DFT results

molybdenum trioxide-II in P2_1/m by optB88-vdW (remark: without LO-TO splitting) → ω_max(Γ) 1012 cm⁻¹ [experiment: MoO3 (Pnma): highest zone-centre phonon 996 cm⁻¹ (298 K, b_u Mo-O1 stretch, infrared spectroscopy)]
InGa3BBi5 in R3m, on the lattice of InGa3BSb5 by r2SCAN (remark: without LO-TO splitting) → ω_max(Γ) 523 cm⁻¹
Al2Se2Te in I41md, -1.5% uniaxial strain along [100] by PBEsol (remark: without LO-TO splitting) → ω_max(Γ) 429 cm⁻¹
GeSiCSn in Cc by r2SCAN (remark: without LO-TO splitting) → ω_max(Γ) 728 cm⁻¹
silver plumbite in C2/c, +1.2% biaxial strain in the (010) plane by r2SCAN (remark: without LO-TO splitting) → ω_max(Γ) 474 cm⁻¹
Au2Ga2SSe3 in C2 by rev-vdW-DF2 (remark: without LO-TO splitting) → ω_max(Γ) 316 cm⁻¹
ordered Hf0.5Zr0.5TiAs in I4mm, at 2.5 GPa by r2SCAN (remark: without LO-TO splitting) → ω_max(Γ) 366 cm⁻¹
Rb2LiYI6 in Fm-3m by HSE06 (remark: without LO-TO splitting) → ω_max(Γ) 188 cm⁻¹
RbTcF6 in Fm-3m, +3% biaxial strain in the (110) plane by PET-OMat-S (machine-learned potential) (remark: without LO-TO splitting) → ω_max(Γ) 621 cm⁻¹
RaNiBr6 in R-3m, on the lattice of RaPdBr6 by r2SCAN (remark: without LO-TO splitting) → ω_max(Γ) 257 cm⁻¹
NiAgAl4 in P4/mmm by PBEsol (remark: without LO-TO splitting) → ω_max(Γ) 324 cm⁻¹
ordered ZnS0.5Se0.25Te0.25 in R3m by PBEsol (remark: without LO-TO splitting) → ω_max(Γ) 258 cm⁻¹